First-principles data

| Crystal | Space group | System | Theory | Result | measured |
|---|---|---|---|---|---|
| orthorhombic MgCrO4 | #63 | - | r2SCAN+rVV10 | crystallographic density Dx 3.28 g/cc; energy above the lowest-energy combination of other phases -100 meV atom⁻¹; crystal binding energy relative to isolated atoms 5.14 eV atom⁻¹ | - |
| orthorhombic Ba2PdO3 | #71 | - | HSE | calculated smallest valence-to-conduction band separation at the same k-point 2.12 eV | - |
| hexagonal Sc3Pd2In3 | #189 | - | r²SCAN | crystallographic density Dx 7.08 g/cc; energy above the lowest-energy combination of other phases 1 meV atom⁻¹; crystal binding energy relative to isolated atoms 4.20 eV atom⁻¹; total density of states (TDOS) at EF 0.56 per eV per atom | - |
| orthorhombic NaLuTi2O6 | #26 | - | r²SCAN | ΔHf -3.33 eV atom⁻¹ | - |
| X2-Sc2SiO5 | #15 | start: r²SCAN | G₀W₀@r2SCAN | lowest direct QP gap from one-shot GW starting from r2SCAN 7.52 eV; r2SCAN-based G0W0 direct–fundamental gap difference 0.02 eV | - |
| Bi2NiMnO6 | P21/c | - | r²SCAN | crystallographic density Dx 9.06 g/cc; crystal binding energy relative to isolated atoms 4.44 eV atom⁻¹ | - |
| Li2WO4(IV) | - | - | HSE | calculated energy gap 5.23 eV | Li2WO4 (R-3): optical gap = 4.1 eV (direct-transition Tauc fit, Kubelka-Munk Tauc plot) |
| NdPtAl3 | I4mm | - | r²SCAN | atomic volume 19.8 Å^3/atom | - |
| monoclinic Ag2CdSnTeSe3 | #8 | - | r2SCAN+rVV10 | atomic volume 28.9 Å^3/atom | - |
| tetragonal HfTiRe(001) surface | #129 | - | r²SCAN | surface energy σ 1.40 J m-2 | - |
| rhombohedral CdZnSeS | #160 | - | r²SCAN | crystallographic density Dx 5.01 g/cc; energy above the lowest-energy combination of other phases 86 meV atom⁻¹; crystal binding energy relative to isolated atoms 2.79 eV atom⁻¹ | - |
| spinel ZnFe2O4 | Fd-3m | - | r2SCAN+U | ΔHf -1.71 eV atom⁻¹ | formation enthalpy = -1171.6 kJ/mol, or -1.7347 eV/atom (298 K) |
| orthorhombic Cu3NbTe2Se2 | #35 | - | HSE06+D3 | calculated energy gap 1.56 eV | - |
| DyAg7Al5 | Imm2 | - | r²SCAN | shear modulus 43 GPa; modulus of elasticity 113 GPa | - |
| NbOBr2 | Immm | no spin | r²SCAN | calculated energy gap 0.93 eV | - |
| LaYO2(O2) | Cm | - | HSE06's gap, shifted by Allen-Heine-Cardona theory (PBEsol) and a learned potential's expansion (of a structure that only it relaxed) | calculated Eg(300 K) 4.17 eV | - |
| tetragonal PdInSb | #131 | - | r2SCAN+rVV10 | particle elongation (Gibbs–Wulff construction) 1.11; flatness of the Wulff construction 1; Wulff area fraction of the main facet family 37 %; average surface energy γ_avg of the Wulff particle 0.81 J m-2; 5 nm particle formation energy -0.248 eV atom⁻¹; degree of sphericity of the equilibrium crystal habit 0.96 | - |
| tetragonal Hf2Ge | #140 | - | r²SCAN | atomic volume 19.2 Å^3/atom | - |
| orthorhombic Na2VO3 | #62 | - | r²SCAN | bulk modulus B0 72 GPa | - |
| tetragonal BeIn2SiN4(101) surface | #121 | - | r²SCAN | surface energy σ 1.58 J m-2 | - |
| monoclinic Cu6ZnAl3(010) surface | #11 | - | the study of adsorption in HSE06+D4 (starting from r2SCAN's structures) | Cl* adsorption energy ΔE_ads (hybrid DFT, HSE06+D4) -1.203 eV | - |
| BaNdGaO4 | P212121 | - | HSEsol | crystallographic density Dx 6.88 g/cc; energy above the lowest-energy combination of other phases -13 meV atom⁻¹ | - |
| tetragonal CrAu4(231) surface | #87 | - | r2SCAN+rVV10 | WF 5.01 eV | - |
| cubic Y8FeNi7Bi8(111) surface | #216 | - | r²SCAN | surface energy σ 1.30 J m-2 | - |